First-principles data

According to r2SCAN+U, tetragonal MnSbF₄ in I4₁/amd has an energy above hull of 373 meV/atom, a density of 4.40 g/cm³ and a formation energy with spin-orbit coupling of -2.208 eV/atom.